Computed values

HSE06+D3(BJ) gives the InGaPSb(11-20) surface (#160) (film thickness 6.4 Å) an EA of 4.4 eV.